* bare molybdenum(110), reaction OctPO3H2 → C8H18O3P* + H* (by C-H scission; OctPO3H2 = octylphosphonic acid), 1.54 nm² surface unit cell: r2SCAN+rVV10 Bader charge of the reacting Mo atom at the transition state 0.26 e, Bader charge of the reacting C atom at the transition state -0.24 e, Bader charge of the reacting H atom at the transition state -0.21 e
* methylated amorphous SiO2 (a model of SiOCH), with 2.8 Si-CH3 and 1.4 OH per nm², carrying the product of O-H* + Mo(NtBu)2(NMe2)2 → O-Mo(NtBu)2(NMe2)* + HNMe2, reaction Mo(NtBu)2(NMe2)* + H2 → MoH(NtBu)(NHtBu)(NMe2)*, 1.45 nm² surface unit cell: r2SCAN+rVV10 (remark: one patch of a glass that a learned potential made; the reference surface relaxed to a lower form; the slab may have a lower form) Bader charge of the reacting Mo atom at the transition state 2.35 e, Bader charge of the reacting N atom at the transition state -1.20 e